DFT results

[SevenNet-l3i5 (machine-learned potential)] hexagonal La3CrAl3Ge2 (P-62m, no. 189) (remark: without LO-TO splitting): highest phonon wavenumber at q = 0 (without LO–TO splitting) = 234 1/cm
[PET-OMat-S (machine-learned potential)] tetragonal Mg3AuZn2 (P4/mmm, no. 123) (remark: without LO-TO splitting): highest phonon wavenumber at q = 0 (without LO–TO splitting) = 254 1/cm
[MACE-MPA-0 (machine-learned potential)] tetragonal Pd4Ag3Ga (I4/mmm, no. 139) (remark: without LO-TO splitting): highest phonon wavenumber at q = 0 (without LO–TO splitting) = 185 1/cm
[PBEsol] Cr5Ir (P4/mmm) (remark: without LO-TO splitting): highest phonon wavenumber at q = 0 (without LO–TO splitting) = 358 1/cm
[PBEsol] monoclinic Mg2Cd3S2Se3 (Cm, no. 8) (remark: without LO-TO splitting): highest phonon wavenumber at q = 0 (without LO–TO splitting) = 335 1/cm
[PBEsol] BaPt2Zn2 (I4/mmm) (remark: without LO-TO splitting): highest phonon wavenumber at q = 0 (without LO–TO splitting) = 173 1/cm
[PBEsol] rhombohedral Pd2Sn4Sb (R-3m, no. 166) (remark: without LO-TO splitting): highest phonon wavenumber at q = 0 (without LO–TO splitting) = 154 1/cm
[MACE-MPA-0+D3(BJ) (machine-learned potential)] monoclinic In8TeS2Se5 (Pm, no. 6) (remark: without LO-TO splitting): highest phonon wavenumber at q = 0 (without LO–TO splitting) = 275 1/cm
[MACE-MPA-0 (machine-learned potential)] MgPb4S4Se (C2/m) (remark: without LO-TO splitting): highest phonon wavenumber at q = 0 (without LO–TO splitting) = 240 1/cm
[SevenNet-l3i5 (machine-learned potential)] tetragonal HfIr8 (I4/mmm, no. 139) (remark: without LO-TO splitting): highest phonon wavenumber at q = 0 (without LO–TO splitting) = 179 1/cm
[PBEsol] rhombohedral InAl4AsSb4 (R3m, no. 160) (remark: without LO-TO splitting): highest phonon wavenumber at q = 0 (without LO–TO splitting) = 348 1/cm
[PET-OMAD-S (machine-learned potential)] tetragonal TiNb4Ge3 (I4/mcm, no. 140) (remark: without LO-TO splitting): highest phonon wavenumber at q = 0 (without LO–TO splitting) = 329 1/cm
[PET-OMAD-S (machine-learned potential)] triclinic Au8ZnAl2 (P-1, no. 2) (remark: without LO-TO splitting): highest phonon wavenumber at q = 0 (without LO–TO splitting) = 298 1/cm
[PBEsol] monoclinic Pd8InAl2 (C2/m, no. 12) (remark: without LO-TO splitting): highest phonon wavenumber at q = 0 (without LO–TO splitting) = 317 1/cm
[PET-MAD-S 1.6 (machine-learned potential)] La2Au2Ga (P4/mbm) (remark: without LO-TO splitting): highest phonon wavenumber at q = 0 (without LO–TO splitting) = 142 1/cm
[PBEsol] HfV6Ge6 (P6/mmm) (remark: without LO-TO splitting): highest phonon wavenumber at q = 0 (without LO–TO splitting) = 358 1/cm
[PET-OMat-S (machine-learned potential)] Hf6Al2N (Fm-3m) (remark: without LO-TO splitting): highest phonon wavenumber at q = 0 (without LO–TO splitting) = 508 1/cm
[MACE-MPA-0 (machine-learned potential)] tetragonal Sc4Bi2O (I4/mmm, no. 139) (remark: without LO-TO splitting): highest phonon wavenumber at q = 0 (without LO–TO splitting) = 400 1/cm
[PET-OMat-S (machine-learned potential)] tetragonal Sc2GeTe4 (I-4m2, no. 119) (remark: without LO-TO splitting): highest phonon wavenumber at q = 0 (without LO–TO splitting) = 217 1/cm
[PET-OMAD-S (machine-learned potential)] tetragonal Hf2NbC3 (I4/mmm, no. 139) (remark: without LO-TO splitting): highest phonon wavenumber at q = 0 (without LO–TO splitting) = 655 1/cm
[PBEsol] monoclinic Ti7Mn2 (C2/m, no. 12) (remark: without LO-TO splitting): highest phonon wavenumber at q = 0 (without LO–TO splitting) = 302 1/cm
[PBEsol] trigonal MgCd2HgTe4 (P3m1, no. 156) (remark: without LO-TO splitting): highest phonon wavenumber at q = 0 (without LO–TO splitting) = 253 1/cm
[rVV10] orthorhombic Sn2ZnO3 (Pmmn, no. 59) (remark: without LO-TO splitting): highest phonon wavenumber at q = 0 (without LO–TO splitting) = 507 1/cm
[PET-MAD-S 1.6 (machine-learned potential)] Au2Cu2SnSb (I4mm) (remark: without LO-TO splitting): highest phonon wavenumber at q = 0 (without LO–TO splitting) = 168 1/cm
[PBEsol] hexagonal ZrAuIn (P-62m, no. 189) (remark: without LO-TO splitting): highest phonon wavenumber at q = 0 (without LO–TO splitting) = 186 1/cm
[PBEsol] tetragonal NiAu2Zn3 (P4/mmm, no. 123) (remark: without LO-TO splitting): highest phonon wavenumber at q = 0 (without LO–TO splitting) = 217 1/cm
[MACE-MPA-0 (machine-learned potential)] tetragonal Hf4CoAg (P4/mmm, no. 123) (remark: without LO-TO splitting): highest phonon wavenumber at q = 0 (without LO–TO splitting) = 150 1/cm
[PBEsol] monoclinic Rb2Se5 (C2/m, no. 12) (remark: without LO-TO splitting): highest phonon wavenumber at q = 0 (without LO–TO splitting) = 247 1/cm
[PBEsol] hexagonal Hf2Mn3Ga (P63/mmc, no. 194) (remark: without LO-TO splitting): highest phonon wavenumber at q = 0 (without LO–TO splitting) = 327 1/cm
[PET-OMat-S (machine-learned potential)] CrGeO4 (I41md) (remark: without LO-TO splitting): highest phonon wavenumber at q = 0 (without LO–TO splitting) = 735 1/cm
[PET-MAD-S 1.6 (machine-learned potential)] CaAg2Zn2 (I4/mmm) (remark: without LO-TO splitting): highest phonon wavenumber at q = 0 (without LO–TO splitting) = 196 1/cm
[PBEsol] monoclinic KAs2 (C2/m, no. 12) (remark: without LO-TO splitting): highest phonon wavenumber at q = 0 (without LO–TO splitting) = 277 1/cm